Simulation summary

- the gas-phase dissociation W(CO)3(PH3) → W(CO)2(PH3) + CO: ωB97M-V//ωB97X-D3(BJ) (remark: not checked against measurements) bond dissociation energy at 0 K 2.26 eV
- gas-phase dissociation AcOEt → CH3CHOC(O)CH3 + H, parent molecule: ethyl acetate: PBE0-D3(BJ)//ωB97X-D3(BJ) (remark: not checked against measurements) bond dissociation energy at 0 K 3.92 eV
- dissociation of SnClI₃ into SnClI₂ and I in the gas phase: CCSD(T)//ωB97X-D3(BJ) (remark: not checked against measurements) bond dissociation energy at 0 K 2.30 eV
- dissociation of O₂CH into HCO and O in the gas phase, parent molecule: the neutral radical of the formato ligand: PBE0-D3(BJ)//ωB97X-D3(BJ) (remark: not checked against measurements) bond dissociation energy at 0 K 4.40 eV